Simulation summary

We ran AM05 on SnC9Si2 (P-4m2) (uniaxially strained by +3.6% along [110], zero transverse strain) and found that its DOS near E_F (about ±0.4 eV) is 0.046 states/eV per atom.